First-principles data

| crystal | space group | method | remark | net moment [μB/atom] |
|---|---|---|---|---|
| hexagonal SrPtO₃ | P6₃mc | r2SCAN | - | 0.0 |
| YFe5B2 | P4/mmm | r2SCAN | the magnetic order is undecided | 0.3 |
| trigonal Bi₄In₂S₉ | P3̄c1 | r²SCAN+rVV10 | - | 0.0 |
| monoclinic IrSbSe₄ | P2₁/c | r²SCAN+rVV10 | - | 0.0 |
| tetragonal beryllium diphosphide | I4₁/amd | r²SCAN+rVV10 | - | 0.0 |
| rhombohedral Sc₂TeI₂ | R3̄m | r²SCAN+rVV10 | - | 0.0 |
| orthorhombic Ga₃PSe₃ | Pmn2₁ | r2SCAN | - | 0.0 |
| Ag2GeTe2Se | Cmc21 | r²SCAN+rVV10 | - | 0.0 |
| Sr(OH)2 | Pnma | HSE06+D3 | - | 0.0 |
| monoclinic K₂NaBP₂ | C2/m | HSE06 | - | 0.0 |
| hexagonal Sr₃CoN₃ | P6₃/m | r2SCAN | the magnetic order is undecided | 0.0 |
| orthorhombic disilicon dinitride oxide | Cmc2₁ | r2SCAN | - | 0.0 |